{"formula": "V_O–F complex near the a-SiO2/a-InGaZnO4 interface", "case": "d_int = 2.2 Å (in a-InGaZnO4, from interface #1)", "xc": "HSE06", "remark": "one site in one model; a lower structure may be missing; not checked against measurements", "E_b (positive if bound) vs. interstitial F 5.1 Å into amorphous InGaZnO4, E_F at the valence band maximum of amorphous InGaZnO4 [eV]": 2.15, "F dissociation energy to interstitial F 5.1 Å into a-InGaZnO4, E_F at mid-gap of a-InGaZnO4 [eV]": 2.15}